Simulation summary

Al4Sb3As [P-43m], Pt at the Al position, alloy with ordered site occupancies | HSE06 | distance from the Pt atom to its nearest neighbour, As (charge +1) 2.44 Å | displacement of the Pt atom from the lattice site (charge +1) 0.26 Å